Simulation summary

We ran DD-PBE0 on HSE06 geometries on the B–Ti complex (B$_\text{Mg}$–Ti$_\text{Mg}$) in rock-salt MgO (charge +1, spin 1, about C1 symmetry, nucleus: Mg with 5 O at 2.01 to 2.10 Å, 3.05 Å from the atom with the most spin) (remark: the isotropic part lacks core polarization) and found that its ²⁵Mg Fermi contact term a$_{iso}$ is -0.36 MHz and its b(²⁵Mg) = (A∥ − a)/2 is -0.27 MHz.

When Be on Si's site next to Mg on Si's site in 4H-SiC (P63mc) (4H polytype, charge -1, spin 1/2, on the hexagonal site of Si and the hexagonal site of Si, about C1 symmetry, nucleus: Mg with 4 C at 2.06 to 2.19 Å, part of the defect, 2.17 Å from the atom with the most spin) is calculated with PBEsol on HSE06 geometries (remark: may be spin-contaminated; the isotropic part lacks core polarization), the ²⁵Mg Fermi contact term a$_{iso}$ is 3.36 MHz and the b(²⁵Mg) = (A∥ − a)/2 is 1.46 MHz.